DFT results

Calculations on a neutral In-on-As antisite defect ($\mathrm{In_{As}}$) (site 3 of 3) in In$_6$P$_2$As$_3$Sb (C2, #5) (36-atom cell, from the pure elements) with r²SCAN+SOC (remark: doubtful: it includes the strain energy of another functional's geometry) yield a formation enthalpy of 2.1 eV.

With hybrid DFT (HSE06), we obtain for the (10-10) surface of MgHfAs2 (R-3m) (4.4 Å film) (remark: doubtful: it includes the strain energy of another functional's geometry) a surface energy σ of 1.0 J/m².

With WC, we obtain for the (001) surface of KBr3 (P-1) (21.0 Å film) a conduction band minimum below the vacuum level of 4.4 eV.

With DFT (PBEsol), we obtain for a Re dopant on an In site ($\mathrm{Re_{In}}$) in chalcopyrite AgInS$_2$ (I-42d, #122) (1 in 8) a unit-cell parameter a of 5.752 angstrom, a c-axis lattice parameter of 11.35 angstrom, a mean dopant–neighbour distance over the 4 closest atoms of 2.246 angstrom and a change in average atomic volume of -1.594 %.